First-principles data

Calculations on the (001) surface of Hf3CoGe2 in Pnma (10.3 Å film) with r2SCAN yield a WF of 4.24 eV.

With MS-PBEl, we obtain for a neutral vacant Ta site (Va_Ta) (site 2 of 2) in ordered Ta0.75Nb0.25Co3 in P-6m2, hexagonal (48-atom simulation cell) a N(E) within ~0.4 eV of EF of 0.750 states/eV per atom, a spin polarisation of the electronic states near the Fermi level of -40.15 %, a net spin magnetic moment per cell of 27.29 μ_B and a maximum spin magnetic moment on a single atom of 1.245 μ_B.

Calculations on a neutral vacant N site (Va_N) (site 3 of 3) in Ga4N3As in Pm, monoclinic (pure-element reservoirs, 32-atom supercell) with r2SCAN yield a ΔEf of 1.92 eV.

Calculations on a neutral Sr-on-Pt antisite defect (Sr_Pt) (site 1 of 3) in Sr2Pt4Zn3In in P-4m2, tetragonal (pure-element reservoirs, 30-atom supercell) with PBEsol yield a ΔEf of 2.16 eV.

With PBEsol, we obtain for Sc3Pd2Ni (10-10) in P-3m1, trigonal (film 3.9 angstroms in thickness) (remark: doubtful: this method may have relaxed the cell to another structure than the given one) a WF of 3.11 eV.

Calculations on BaGdO2 in R-3m, rhombohedral with PBEsol (remark: without LO-TO splitting) yield a highest phonon wavenumber at q = 0 (without LO–TO splitting) of 378 cm-1.

Calculations on MnPt4Co3Ni in Imm2, orthorhombic with HSE06 (remark: doubtful: it includes the strain energy of another functional's geometry) yield an enthalpy of mixing ΔH_mix from the I4/mmm end members MnPt4Ni4 and MnPt4Co4 of 6.202 meV per atom.

Calculations on FePd3 in P63/mmc, hexagonal with PBEsol+DMFT yield a maximum dynamically screened moment of a d shell in the paramagnetic state of 2.989 μ_B and a largest instantaneous d-electron local moment of 3.098 μ_B.